DFT results

trigonal Ag₂ScInO₄ (P3̄m1) | DFT-r2SCAN | u_rms of Ag along c at 298 K: 0.072 angstrom | 298 K rms displacement ⟨u_⊥c²⟩^(1/2) of silver atoms: 0.131 angstrom | u_rms of Sc along c at 298 K: 0.090 angstrom | 298 K rms displacement ⟨u_⊥c²⟩^(1/2) of scandium atoms: 0.068 angstrom | u_rms of In along c at 298 K: 0.086 angstrom | 298 K rms displacement ⟨u_⊥c²⟩^(1/2) of indium atoms: 0.068 angstrom